Simulation summary

* amorphous mixed oxide of indium, gallium and zinc in the atomic proportions 5:1:6, Zn atom (bonded to 4 O; 3.94 Å from the defect) at an O vacancy (charge +2; the missing O was bonded to 1 In and 3 Zn; nearest metals Zn at 2.2 Å, In at 2.3 Å, Zn at 2.3 Å, Zn at 2.9 Å and Zn at 3.7 Å): DFT (r2SCAN) (remark: such values missed their lab check; a learned potential made the glass; includes a lasting rearrangement of the glass) ⁶⁷Zn quadrupole coupling constant (C_Q) -19.5 MHz, EFG asymmetry parameter η 0.27
* reaction Rh(EtCp)(chd)* → Rh(cyclo[CH2CHCHCHCHCH])(EtCp)* + H* on Rh(111) precovered with 1.3 (EtCp) per nm², 1.57 nm² cell, chd: 1,3-cyclohexadiene: harmonic transition-state theory on RPBE//rev-vdW-DF2 (remark: any barrier to entering the layer is left out; may be too fast, as any rise to the separated fragments isn't counted) decadic logarithm of the reactive sticking coefficient at 300 °C in the absence of blocking by the layer -18.3
* clean m-ZrO2(-111), Cl atom (bonded to Si, and to Zr of the surface; Cl-Si 2.20 Å, Cl-surface Zr 2.71 Å) of intact adsorbed SiHCl3, coverage 0.75 per nm²: r2SCAN on r2SCAN+rVV10 geometries (remark: at best metastable, as a reacted form is lower) Cl Bader charge (ground state) -0.72 e, net Bader charge of the core-ionized chlorine atom, core-hole charge included 0.00 e, screening electrons gained by the adsorbate with the core hole (Bader count, which overstates charge transfer) 0.19
* 4-atom magnesium nucleus on the clean AlN(10-10) surface, lowest form found, unreacted with the surface: HSE06+D3(BJ)//r2SCAN+rVV10 (remark: the same calculation in r2SCAN+rVV10 missed its lab check; a much lower form may have been missed; the flat form isn't level) −E_form per atom of the adsorbed cluster, relative to isolated adatoms (positive = stable) 0.19 eV, E_bind per atom, free-atom reference (positive = stable) 1.74 eV, E_frag (2 + 2 atoms, fragments adsorbed) 0.81 eV
* bilayer of PtSSe (Se-Pt-S from the bottom) on H-MoTe2 in AbA CbA stacking, sites lettered from the bottom, anions in capitals, strained to a common lattice: DFT (LDA) (remark: not checked against measurements) theoretical energy band gap 0.98 eV
* reaction Ni(iPr-amd)2(g) + 2 SiH4(g) → NiSi2(s) + 2 CH3CH(CH3)NCHCH3(g) + 2 CH3CHCH2(g) + H2(g) + 2 NH3(g), iPr-amd: N,N'-diisopropylacetamidinate: ωB97M(2) with measured sublimation enthalpies and rev-vdW-DF2's formation energy of the solid (remark: the same calculation in ωB97M-V missed its lab check) ΔH_298K for the reaction -1.49 eV
* bare, unpassivated (10-10) GaN, C atom (in C8H13Pt; bonded to 3 C, and to N of the surface) of reacted Pt(MeCp)Me3 (split into C8H13Pt (on Ga and N) and CH3 (on Ga)), coverage 1.01 per nm²: r2SCAN ΔSCF on r2SCAN+rVV10 geometries (remark: not checked against measurements; other products may be lower) core-level C 1s binding-energy shift (relative to C bonded to 3 C and Pt in gaseous Pt(MeCp)Me3) 1.06 eV, initial-state part of the C 1s shift (relative to C bonded to 3 C and Pt in gaseous Pt(MeCp)Me3) 2.12 eV, final-state (screening) part of the C 1s shift (relative to C bonded to 3 C and Pt in gaseous Pt(MeCp)Me3) -1.06 eV
* β-Ga2O3 (space group C2/m), Rh on Ga's site, charge +2, spin 1, on the Ga site with 6 O at a mean 2.00 Å, about Cs symmetry, nucleus: Ga with 4 O at 1.81 to 1.91 Å, 3.38 Å from the atom with the most spin, mean of 2 alike: hybrid DFT (HSE06) (remark: the isotropic part lacks core polarization) smallest-magnitude principal value of the ⁶⁹Ga hyperfine tensor -8.73 MHz, ⁶⁹Ga principal hyperfine coupling constant (second largest in magnitude) -12.2 MHz, largest-magnitude principal value of the ⁶⁹Ga hyperfine tensor -12.4 MHz
* Ti5Si3 (space group P63/mcm), Bi on Si's site, rich limits set by the pure elements or spontaneous vacancies, ignoring other compounds: PBEsol on r2SCAN geometries (remark: not checked against measurements) dissolution energy of Bi from bulk Bi (Ti-rich) 0.00 eV, dissolution energy of Bi from bulk Bi (Si-rich) 2.24 eV
* gas-phase ligand exchange MoHCp(CO)3 + Zn(C2H5)2 → Mo(C2H5)Cp(CO)3 + ZnH(C2H5): transition-state theory with Eckart tunneling on r2SCAN-D4//ωB97X-D3(BJ) (remark: not checked against measurements; a lower saddle may exist) log10 k at 100 °C (high-pressure limit, k in cm³ molecule⁻¹ s⁻¹) -39.4, log10 k at 200 °C (high-pressure limit, k in cm³ molecule⁻¹ s⁻¹) -34.4, log10 k at 300 °C (high-pressure limit, k in cm³ molecule⁻¹ s⁻¹) -31.2, log10 k at 400 °C (high-pressure limit, k in cm³ molecule⁻¹ s⁻¹) -28.9
* corundum (Al2O3), Mg on the Al site complexed with an interstitial Cu atom, charge -1, spin 1/2, about C3 symmetry, nucleus: Al with 3 O at 1.79 Å and 1 Cu at 2.12 Å, with the most spin: hybrid DFT (HSE06) (remark: this charge is never the stable one; the isotropic part lacks core polarization) isotropic hyperfine parameter a for ²⁷Al 1246 MHz, axial part b of the aluminum-27 hyperfine interaction (A∥ = A_iso + 2b) 34.8 MHz
* HfO2:Sn (Pca2₁, Sn on 6.25% of cation sites), clamped to the polar phase's (001) plane at -2% biaxial strain, in its own lowest orientation, one quasi-random Hf30Sn2O64 cell: HSE06 on r2SCAN+rVV10 geometries (remark: not checked against measurements) theoretical energy band gap (counting any defect levels) 5.63 eV
* O vacancy with added S near the interface of nitrided SiO2 on the polar faces of 4H-SiC, 0.9 Å into the amorphous SiO2 from interface 1, the Si face, (0001), of 4H-SiC against nitrided SiO2: HISS (remark: one site in one model; not checked against measurements) binding energy of S relative to a free S atom (positive if bound), charge state 0 before and after binding 4.86 eV, binding energy relative to an isolated S atom (positive if bound) with the Fermi level at the 4H-SiC valence band maximum 3.71 eV, energy cost of removing the bound S as a free atom with EF at mid-gap of 4H-SiC 4.86 eV, S removal energy referenced to the free atom at EF = Ev + Eg of 4H-SiC (positive if bound) 4.86 eV
* C-type Y2O3, Al on the Y site complexed with Hf on the Y site, charge -1, on the Y site with 6 O at 2.25 to 2.33 Å and the Y site with 6 O at 2.28 Å: DFT (r2SCAN) q_Bader(O) averaged over 2 atoms 4.5 Å from the defect center -1.46 e, Bader atomic charge at a single O site (distance to defect centre: 4.8 Å) -1.46 e, Bader atomic charge at a single Y site (distance to defect centre: 4.9 Å) 2.19 e
* amorphous InGaZnO4 of low density (4.75 g/cm³), In atom (neighbours O at 2.13, 2.15, 2.15, 2.24, 2.29 and 2.50 Å; nearest metal Ga at 3.09 Å; 2.07 Å from the defect) at an O vacancy (charge +1; the missing O was bonded to 1 In, 1 Ga and 2 Zn; nearest metals Ga at 2.0 Å, In at 2.1 Å, Zn at 2.7 Å, Zn at 2.8 Å and In at 3.3 Å): HSE06 on r2SCAN geometries (remark: a learned potential made the glass; this form is never the stable one in HSE06) s-projected atomic spin population (PAW sphere) 0.004 electrons, p contribution to the atom's net spin in its projector augmented-wave (PAW) sphere 0.001 electrons, on-site d spin population (PAW sphere) 0.001 electrons
* N2* on Al/Cu-terminated η2-CuAl(001), Miller indices in the b < c < a setting: r2SCAN+rVV10//rev-vdW-DF2 (remark: the same calculation in rev-vdW-DF2 missed its lab check) energy of adsorption (negative = exothermic) -0.22 eV, formation energy referenced to gas-phase NH3 and H2 1.77 eV